DFT results

According to r²SCAN, PtAuSn2 (Pmmn) has an E_f of -0.31 eV per atom.
At the r²SCAN level, CuAu4Al3 (I4/mmm) shows a hyperbolic window width of 0.00 eV and an average interband contribution to Im(ε) in the 800–2500 nm range of 40.
At the r²SCAN level, Cu10Ge3 (P63/m) shows a 3d orbital population per Cu atom (occupied states) of 9.8, a mean energy of the filled copper 3d states measured from the Fermi level of -3.45 eV, a 4s orbital population per Ge atom (occupied states) of 1.6, a mean energy of the filled germanium 4s states measured from the Fermi level of -9.24 eV, a 4p orbital population per Ge atom (occupied states) of 3.5 and a mean energy of the filled germanium 4p states measured from the Fermi level of -4.28 eV.
According to r²SCAN, ZrCoAu (Cmcm) has a Co–Co nearest-neighbor distance of 2.28 Å, a Co–Au nearest-neighbor distance of 2.66 Å and a Zr–Co nearest-neighbor distance of 2.70 Å.